Simulation summary

Calculations on the band of the Si-O stretch of OH bonded to Si (mixed with the bend of OH bonded to Si; motion of the slab's own bonds; 8 modes per cell) at the reacting site before the step O-H* + HfBr4 → O-HfBr3* + HBr on α-cristobalite SiO2(101) slab bearing 4.9 single silanols (≡Si-OH) per square nanometer of surface (slab model with a cell area of 1.6 nm²) with DFT-PBEsol (remark: such values missed their lab check in r2SCAN+rVV10) yield an intensity-weighted mean harmonic frequency of 910 cm⁻¹.
With r2SCAN on HSE06 geometries, we obtain for a vacancy of Al next to interstitial H in θ-Al2O3 (C2/m) (charge +1, spin 3/2, on the Al site with 4 O at a mean 1.77 Å, about Cs symmetry, nucleus: Al with 6 O at 1.85 to 2.01 Å, 1.91 Å from the atom with the most spin, mean of 2 alike) (remark: the isotropic part lacks core polarization) a ²⁷Al isotropic hyperfine coupling constant of -8.06 MHz and a ²⁷Al anisotropic hyperfine constant b (A∥ = a + 2b) of 0.36 MHz.
Calculations on the reaction B-N + HCl → B-Cl + H-N of one molecule with one B-N bond in amorphous sp²-bonded BN (at one 1.44 Å bond picked as typical, with the attacked B bonded to 3 N, and the leaving N to 3 B at angles of 110° and 119° to the bond) with transition-state theory on r2SCAN+rVV10 (remark: not checked against measurements; the glass is a bond-switching model; the highest of 2 saddles; a higher saddle may lie on the way; no tunnelling or back reaction) yield a base-10 logarithm of the ZPE-inclusive rate prefactor in s⁻¹ at 900 °C of 12.8.
With r2SCAN+rVV10//rev-vdW-DF2, we obtain for the reaction SiH2I2* → SiHI2* + H* on Si-terminated tetragonal MoSi2(112) precovered with 1.8 C6H6 per nm² (1.65 nm² cell) (remark: not checked against measurements; an adsorbed state may be short-lived) a ΔEr (each adsorbed species calculated separately) of -0.94 eV.
With r2SCAN+rVV10, we obtain for the reaction PH2C(CH3)3(g) → PHC(CH3)3* + H* (dissociative adsorption; PHC(CH3)3 goes to the Ga atom and H to the As atom) at the two atoms of one dimer (bare Ga and bare As) on clean GaAs(001)-c(4×4)α surface (dimer in the middle position of its block, in-plane cell area 1.28 nm²) (remark: this method missed its lab check on barriers) an activation barrier relative to the adsorbed state of 1.52 eV, a relative energy of the transition state (zero = separated reactants) of 0.16 eV and a backward reaction barrier of 0.85 eV.
With RPBE on rescaled r2SCAN geometries, we obtain for P trapped at a vacancy of Ni in nickel silicide Ni3Si (Pm-3m) (P coordinated by 11 Ni and 1 Si, one Si displaced from its site onto the Ni sublattice, vacancy formation energy included, P referenced to P2 gas and removed Ni to elemental Ni) (remark: not checked against measurements) an energy of solution ΔE_sol (ZPE not included) of -0.20 eV and a ZPE-corrected solution energy (ZPE from r2SCAN) of -0.18 eV.
With DD-r2SCAN, we obtain for the Pb(Zr) defect in m-ZrO2 (net magnetization 1 μB (q = -1), 0 μB (q = -2)) (remark: one charge is never the lowest (negative U); the host also self-traps holes; such values missed their lab check) an emission FWHM at 0 K for hole capture in charge state -2 of 0.55 eV.
Calculations on the reaction Al(N(CH3)2)2(acac)* → Al(N(CH3)2)2* + acac* on Al-terminated Ni2Al3(10-11) (acac: acetylacetonate) with optB88-vdW//rev-vdW-DF2 (remark: the same calculation in rev-vdW-DF2 missed its lab check; the saddle has no imaginary mode on a rigid slab) yield a barrier height from the adsorbed reactant to the transition state of 0.97 eV and a TS energy vs. gas-phase reactant of -2.76 eV.
Calculations on one adsorbed Ni atom on an Hf(0001) substrate with RPBE (remark: the same calculation in r2SCAN+rVV10 missed its lab check on barriers; the slab's magnetism may be an artefact) yield a ΔE_hop, easy direction of 0.243 eV.
With hybrid DFT (HSE06), we obtain for the Si(Bi) defect in BiSbTe3 (P2/m) (alloy with ordered site occupancies) (remark: an unsure finite-size correction; spin-orbit coupling matters here, and is left out; this method missed its lab check) an E(+/-) - E_VBM of 0.15 eV and an E_CBM - E(+/-) of 0.48 eV.
Calculations on the loss of one H atom from adsorbed CH3CHCHC to the Pt(111) surface, leaving CH2CHCHC* and H* with r2SCAN+rVV10//rev-vdW-DF2 (remark: not checked against measurements) yield a ΔEr (each adsorbed species calculated separately) of -0.21 eV.
Calculations on an N atom (in H3N2; bonded to 2 H and N, and to Cu of the surface) of the adsorbed product of the step N2H4 → NHNH2* + H* (N2H4 dissociates at a bond to H) on clean (111) surface of copper (coverage = 1.14/nm2) with r2SCAN ΔSCF on r2SCAN+rVV10 geometries (remark: not checked against measurements; the product may have lower forms) yield a work-function-corrected N 1s BE shift (adsorbate-free surface Φ added) relative to N bonded to 2 H and N in gas-phase N2H4 of -0.88 eV, an initial-state contribution to the N 1s core-level shift relative to N bonded to 2 H and N in gas-phase N2H4 (work function of the adsorbate-free surface added) of 2.58 eV and a N 1s binding-energy shift due to final-state screening (relative to N with bonds to 2 H and N in N2H4 vapour, after adding the adsorbate-free surface's work function) of -3.46 eV.
With r2SCAN+rVV10, we obtain for Sr/Ta co-doped orthorhombic Pbcn Hf0.5Zr0.5O2 with 3.12% Sr and 6.25% Ta on the cation sites (0 GPa, Zr15Hf14Ta2SrO64 quasirandom supercell, single configuration) an average Bader charge per Ta atom of 3.05 e, an average Bader charge per Hf atom of 2.73 e, an average Bader charge per Zr atom of 2.70 e, an average Bader charge per Sr atom of 1.60 e and an average Bader charge per O atom of -1.35 e.
Calculations on the gas-phase oxidative-addition pathway from CoCl2 + HI to CoHCl2I with ωB97X-D3(BJ) yield a Co Hirshfeld charge (first reactant) of 0.44 e, a length of the reacting I–H bond in the second reactant of 1.61 Å, an I–H Mayer bond order in the second reactant (reacting bond) of 0.99 and a Hirshfeld charge on I in the second reactant of -0.06 e.
With ωB97M-V/C-PCM//B3LYP-D4, we obtain for the aqueous cleavage of the Zr-N bond of ZrF3-NH2 (a cluster model of the oxidised surface of a nitride of Zr) by F⁻ (3 further explicit waters, etchant at 1 mol/L, a path on which the metal first binds the new group) (remark: this method missed its lab check; the metal has fewer neighbors than in many solids, so may react far more easily than its film; the metal may hold too few waters; ωB97M-V's barriers on metals are below measured ones) a Δ‡G at 25 °C (greatest increase from the reactants or any preceding local minimum) of 47.2 kJ mol⁻¹ and a log10 of the per-bond transition state theory rate in s⁻¹ at 25 °C in 1 M etchant of 4.5.
Calculations on an In atom (bonded to 6 O; 3.81 Å from the defect) at an O vacancy holding one H (charge -1; as H on metal; the missing O was bonded to 2 In, 1 Ga and 1 Zn; nearest metals Ga at 1.8 Å, In at 2.1 Å, In at 2.2 Å, Zn at 2.2 Å and In at 3.5 Å) in amorphous In-Ga-Zn oxide (In:Ga:Zn = 5:1:3) with LAK on r2SCAN geometries (remark: such values missed their lab check, which had only other elements; a learned potential made the glass; it may ionize in a larger cell; metals trap two of the electrons, and in HSE06 such forms are almost never as stable as charge +1) yield a C_Q (e²qQ/h) of ¹¹⁵In of -169 MHz.